First-principles data

Formula	Space group	System	Functional	Remark	WF [eV]	experiment
NiTe	-	film with its surfaces parallel to the (10-10) planes, approximately 10 Å thick, with S on the outermost Te sites	DFT (LDA)	-	5.55	-
AlCo2Si2(0001) slab	P-3m1	d_slab = 13.9 Å	DFT (PBE)	-	4.95	-
FeNi3(1 0 0) slab	I4/mmm	d_slab = 5.3 Å	DFT (PBE)	-	4.71	-
Fe2Mn(0001) slab	P-3m1	d_slab = 7.1 Å	DFT (PBE)	doubtful	3.76	-
CoFe2Ni(1 0 0) slab	Imm2	d_slab = 4.9 Å	DFT (LDA)	-	4.22	-
Ge2Ti	-	film with its surfaces parallel to the (001) planes, approximately 11 Å thick, with Si on the outermost Ti sites	DFT (PBEsol)	-	4.74	-
AlMgPt2	-	film with its surfaces parallel to the (001) planes, thickness ≈ 10 Å, indices referred to the ordered cell, Cd substituted for the outermost Mg	DFT (r2SCAN)	-	4.36	-
CoFe2(0 1 0) slab	Fmmm	d_slab = 6.0 Å	AM05	-	4.63	-
CN2Nb2Zr(0 1 0) slab	Immm	d_slab = 9.0 Å	r2SCAN+rVV10	doubtful: the k-mesh, or the interpolation on it, may be too coarse	2.81	-
hcp Pt	P63/mmc	(11-20) surface, 9.7 Å film	DFT (PBEsol)	-	5.36	Pt (Fm-3m): work function = 5.3 eV (in vacuum)
ReRu(10-10) slab	R-3m	d_slab = 5.5 Å	vdW-DF-C09	-	4.48	-
FeSTe(0 1 0) slab	Pmn2_1	d_slab = 9.7 Å	DFT (PBE)	doubtful	4.99	-